Q: What does PET-MAD-S 1.6 (machine-learned potential) give for the Ge_Si defect in Hf6NiSi2 (space group P-62m) (1 in 6)?
A: The ΔE_sub is 0.0 eV.

Task: estimate the r²SCAN result for the Ru_Si defect in chalcopyrite zinc silicon arsenide (1 in 8).
Answer: ΔE_sub 1.3 eV

Q: What does r2SCAN+rVV10 give for the Mg_In defect (site 2 of 4) in In4GaAlSb6 (space group Pmm2) (1 in 8) (remark: doubtful)?
A: The ΔE_sub is -0.5 eV.

Q: What does r²SCAN give for the Ti_Al defect in L21 NbRu2Al (1 in 8)?
A: The ΔE_sub is 0.8 eV.